First-principles data

Compound & Space group & Theory & Result \\
\hline
Sr3La2UN6 & No. 12 & r²SCAN & effective mass of electrons at an angle of 13° to [101] 1.9 mₑ; me*[010] 2.3 mₑ; effective mass of electrons at an angle of 13° to [10−1] 2.7 mₑ \\
YScMg & No. 129 & r²SCAN & Y 4d PDOS at EF (states/eV/Y atom) 0.87; Sc 3d PDOS at EF (states/eV/Sc atom) 0.65 \\
Nb2RhZn & Pmmm & r²SCAN & elastic tensor component C11 325 GPa; elastic tensor component C12 139 GPa; elastic tensor component C13 104 GPa; elastic tensor component C22 292 GPa; elastic tensor component C23 154 GPa; elastic tensor component C33 318 GPa \\
Ba3CaRe2N6 & P-3m1 & r²SCAN & basal-plane hole effective mass 1.6 mₑ; mh* along c 2.1 mₑ \\
ordered CdTe0.25Se0.75 & No. 25 & r²SCAN+rVV10 & elastic tensor component C44 20.8 GPa; elastic tensor component C55 20.7 GPa; elastic tensor component C66 8.0 GPa \\
K3Ho(PO4)2 & No. 11 & r²SCAN & n-type DOS effective mass 0.57 mₑ; effective density of states for electrons at room temperature 1.1e+19 per cm³; energy distance from the lowest conduction band to the next 0.48 eV; effective mass of holes 9.9 mₑ; m*_DOS,h 17 mₑ; effective DOS Nv (T = 300 K) 1.8e+21 per cm³ \\
TlMnCrI6 & No. 149 & r²SCAN+U+rVV10 shifted to the HSE06 gap & long-wavelength refractive index 2.38; electronic contribution to the dielectric constant 5.66; index of refraction at 589 nm 2.55; long-wavelength refractive-index anisotropy 0.008; Δn(589 nm) 0.096; E_onset (direct absorption, α = 1/μm) 1.50 eV \\
HfTaMn4 & No. 187 & r²SCAN & magnetic moment 0.0 μB per atom \\
Sc10Ge3Te3 & No. 189 & r²SCAN & G 50.3 GPa; Young's modulus E 125 GPa; Poisson's ratio ν 0.24; density 5.11 g/cm³; bulk modulus of elasticity 81.2 GPa; universal anisotropy index (5G_V/GR + KV/KR − 6) 0.09 \\
La4Ag3Sb8 & No. 121 & r²SCAN+rVV10 & Bader volume averaged over La sites 23.0 Å3; Bader volume averaged over Ag sites 20.9 Å3; Bader volume averaged over Sb sites 32.5 Å3 \\
BiPt2Te2 & No. 194 & r²SCAN+rVV10 & density of states at the Fermi energy 0.41 per eV per atom \\
CoUSe3 & Pnma & r²SCAN & DOS at the Fermi level (SOC included) 0.32 per eV per atom \\
Rh2HfIn & Fm-3m & r²SCAN & avg. Bader charge (Rh) -1.08 e; avg. Bader charge (Hf) 1.73 e; avg. Bader charge (In) 0.44 e \\
CoTi(PO4)2 & No. 1 & r²SCAN+U & nearest-neighbour bond length d(P–O) 1.48 Å; nearest-neighbour bond length d(Ti–O) 1.86 Å; nearest-neighbour bond length d(Co–O) 1.99 Å \\
Ni2RhPd & I4/mmm & r²SCAN & free-carrier plasma energy without interband screening 6.33 eV; lowest principal unscreened plasma frequency 5.80 eV; LSPR quality factor −ε′/ε″ (λ = 633 nm) 0.78; solar energy absorption of an opaque layer 25 %; visible light transmission (VLT) through a 10 nm film 17 %; spectral width of the indefinite-permittivity range 0.00 eV \\
Tl4Br3F2 & No. 12 & r²SCAN+rVV10 & avg. Bader charge (Tl) 0.80 e; avg. Bader charge (Br) -0.55 e; avg. Bader charge (F) -0.78 e \\
Sc3Pt3Zn & Cmcm & r²SCAN & nearest-neighbour bond length d(Pt–Zn) 2.53 Å; nearest-neighbour bond length d(Sc–Pt) 2.62 Å \\
Y6NSe3S2 & No. 12 & r²SCAN & avg. Bader charge (Y) 1.71 e; avg. Bader charge (N) -2.15 e; avg. Bader charge (Se) -1.51 e; avg. Bader charge (S) -1.79 e \\
BaBiSb & No. 11 & r²SCAN+rVV10 & volume 36 Å³/atom \\
MgHgSn2As4 & I-4 & r²SCAN+rVV10 & theoretical minimum vertical band gap in the presence of SOC 0.08 eV \\
FrCuCl2 & No. 63 & r²SCAN+rVV10 & theoretical electronic band gap 2.3 eV \\
CdAm6Si2S14 & P3 & r²SCAN & plasma frequency 0.24 eV; Fermi-surface rms average of vF 0.39 ×10⁵ m/s; λ × ρ0 377 ×10⁻¹⁶ Ω m²; minimum plasma frequency 0.17 eV; maximum plasma frequency 0.34 eV; resistivity–mean free path product along the best axis 218 ×10⁻¹⁶ Ω m² \\
Rh9Ir2Zn & P4/mmm & r²SCAN & DOS at the Fermi level (SOC included) 1.05 per eV per atom; cohesive energy with SOC 5.20 eV per atom \\
Ba3YMo2O9 & No. 8 & r²SCAN+U & energy offset ΔE to the next same-spin valence band 0.09 eV \\